Simulation summary

Compound & Functional & Remark & Result \\
\hline
tetragonal TeO$_2$(101) with a cubic NiMnSb(100) overlayer & r2SCAN+rVV10 & - & shortest nearest-neighbor distance across the interface 1.85 angstrom; interface dipole -0.953 eV \\
P63/mmc MoS2(0001) on P4/nmm BaHBr(001) & r2SCAN+rVV10 & - & work of separation per unit area 0.227 J/m²; shortest nearest-neighbor distance across the interface 3.31 angstrom; interface dipole -0.289 eV \\
vertical WS$_2$/In2Se3-oct heterostructure of monolayers & r2SCAN+rVV10 & - & E$_{bind}$ 15.5 meV/Å²; d$_{interlayer}$ 3.41 angstrom; interface dipole -0.146 eV \\
monoclinic As$_2$Se$_3$(010) with a CsCl-type ThTe(110) overlayer & r2SCAN+rVV10 & - & shortest nearest-neighbor distance across the interface 2.74 angstrom; interface dipole -2.10 eV \\
Cu$_3$Au(111)/LiTaO$_3$(10$\bar{1}$0) & r2SCAN+rVV10 & this method failed a lab check: a work of adhesion's change between two substrates & interface separation energy 0.830 J/m²; adhesion energy W$_{ad}$ (capped at twice the metal's surface energy) 0.832 J/m²; Young contact angle θ$_Y$ 119 degrees \\
monoclinic LuNbO$_4$(110) with an orthorhombic Ge$_2$ON$_2$(100) overlayer & r2SCAN+rVV10 & - & work of separation per unit area 2.07 J/m²; shortest nearest-neighbor distance across the interface 1.76 angstrom; interface dipole 4.08 eV \\
Cmc21 Ge2ON2(110) on P41212 SiO2(101) & r2SCAN+rVV10 & - & shortest nearest-neighbor distance across the interface 1.74 angstrom \\
orthorhombic MoO$_3$(100) covered by orthorhombic Y$_4$C$_5$(100) & r2SCAN+rVV10 with HSE06 band edges & this method failed a lab check: a barrier's change between two metals on one substrate & electron Schottky barrier 0.233 eV; hole Schottky barrier 2.97 eV \\
Si(001)/WSi$_2$ interface, with interfacial Sn & DFT-r2SCAN & - & interfacial energy 1.72 J/m² \\
monoclinic BaBiO$_3$(001) covered by trigonal TiSe$_2$(0001) & r2SCAN+rVV10 with HSE06 band edges & this method failed a lab check: a barrier's change between two metals on one substrate & electron Schottky barrier 0.140 eV; hole Schottky barrier 0.448 eV \\
rhombohedral RbTbS$_2$(10$\bar{1}$1) with a wurtz-stannite Cu$_2$HgSiS$_4$(110) overlayer & r2SCAN+rVV10 & - & work of separation per unit area 0.502 J/m²; shortest nearest-neighbor distance across the interface 2.27 angstrom; interface dipole 1.24 eV \\
AlGa on amorphous ZrO2 & DFT-r2SCAN & a learned potential made the glass & work function of the separated electrode 4.14 eV; W$_{sep}$ (unrelaxed) 1.74 J/m² \\
α-Al(111) with a cubic Laves phase YNi$_2$(111) overlayer & r2SCAN+rVV10 & - & work of separation per unit area 3.47 J/m²; shortest nearest-neighbor distance across the interface 2.35 angstrom; junction contact potential -0.428 eV \\
cubic BN(110) on top of cubic RbH(110), lattice match 4 & r2SCAN+rVV10 with HSE06 band edges & - & VBO (film − the substrate) 0.627 eV; CBO (film − the substrate) 2.52 eV \\